| Formula | Case | Theory | Remark | Result |
|---|---|---|---|---|
| clean InAs(110) slab | Mo atom (in ClMoO2; bonded to 2 O and Cl, and to As of the surface) of the adsorbed product of the step MoO2Cl2 → MoO2Cl* + Cl*, coverage 0.64 per nm² | PBEsol ΔSCF on r2SCAN+rVV10 geometries | its lab check passed, but had no case like this; its calibration, in a metal, may not carry over; the product may have lower forms; less sure, as electrons probably drifted into a level that the hole pulls down; functionals disagree widely; less sure for a transition metal in a compound | binding energy Eb of the molybdenum 3d5/2 level with respect to the vacuum level of the surface without adsorbates (calibrated to one measured line) 235.18 eV |
| clean rutile SnO2(110) surface | Mo atom (in F5Mo; bonded to 5 F, and to O of the surface) of reacted MoF6 (split into F5Mo (on O and Sn) and F (on Sn)), coverage 0.78 per nm² | r2SCAN ΔSCF on r2SCAN+rVV10 geometries | its lab check passed, but had no case like this; its calibration, in a metal, may not carry over; other products may be lower; less sure, as electrons probably drifted into a level that the hole pulls down; functionals disagree widely; less sure for a transition metal in a compound | binding energy Eb of the molybdenum 3d5/2 level with respect to the vacuum level of the surface without adsorbates (calibrated to one measured line) 240.63 eV |
| clean (110) surface of molybdenum | surface Mo atom (bonded to 10 Mo, and to W of the adsorbate; level with the adsorbate-free surface's top heavy atom) beside intact adsorbed W(NtBu)2(NMe2)2, coverage 0.65 per nm² | RPBE ΔSCF on r2SCAN+rVV10 geometries | its lab check passed, but had no case like this; partly dissociated, with a bond stretched by over 18%; at best metastable, as a reacted form is lower | Mo 3d5/2 binding energy (referenced to the Fermi level, calibrated to one measured line) 227.63 eV; Mo 3d5/2 binding energy shift relative to the substrate peak -0.26 eV |
| Mo(110)/m-HfO2(010)/Mo(110) MIM structure with 5.6 added oxygen atoms per nm² | Mo atom (bonded to 1 N at 1.90 Å and 10 Mo at 2.59 to 3.36 Å; bonded to the added N; in the electrode's outer plane) at N on O's site (1.7 Å into the monoclinic HfO2(010) from the electrode's outer plane) in a stack | r2SCAN ΔSCF | atoms' shifts narrowly missed their lab check; one small model of the interface | Mo 3d5/2 BE (vs. EF, calibrated to one measured line) 228.12 eV; Mo 3d CLS vs. the average BE in the defect-free electrode interior -0.01 eV |
| silicon (100) surface in the 2×1 reconstruction with one bromine atom bonded to each dimer atom | Mo atom (in Cl2MoO2; bonded to 2 O and 2 Cl, and to Br of the surface) of reacted MoO2Cl2 (turned into BrCl2MoO2 (with Br from the slab, on Si)), coverage 0.85 per nm² | HSE06 ΔSCF on r2SCAN+rVV10 geometries | its lab check passed, but had no case like this; its calibration, in a metal, may not carry over; other products may be lower; less sure, as electrons probably drifted into a level that the hole pulls down; functionals disagree widely; less sure for a transition metal in a compound | binding energy Eb of the molybdenum 3d5/2 level with respect to the vacuum level of the surface without adsorbates (calibrated to one measured line) 237.45 eV |
| clean (100) surface of copper | Mo atom (bonded to 6 C) of intact adsorbed Mo(CO)6, coverage 0.99 per nm² | RPBE ΔSCF on r2SCAN+rVV10 geometries | its lab check passed, but had no case like this; its calibration, in a metal, may not carry over; at best metastable, as a reacted form is lower; less sure for a transition metal in a compound | Mo 3d5/2 binding energy (referenced to the Fermi level, calibrated to one measured line) 228.45 eV |
| Mo(110)/amorphous SiO2/Mo(110) with an excess of 1.8 O atoms nm⁻² | Mo atom (bonded to 1 N at 2.14 Å, 8 Mo at 2.58 to 3.19 Å and 1 Si at 2.58 Å; bonded to the added N; in the electrode's outer plane) at N on O's site (1.5 Å outside the electrode's outer plane) in a stack | PBEsol ΔSCF on r2SCAN geometries | atoms' shifts narrowly missed their lab check; one small model of the interface; the stack has a lower, rebuilt form | Mo 3d5/2 BE (vs. EF, calibrated to one measured line) 227.91 eV; Mo 3d CLS vs. the average BE in the defect-free electrode interior -0.21 eV; Mo 3d binding energy shift due to initial-state effects, relative to the line averaged over the electrode interior before the defect is introduced -0.19 eV; Mo 3d CLS, final-state part (ref. electrode interior mean, no defect) -0.02 eV |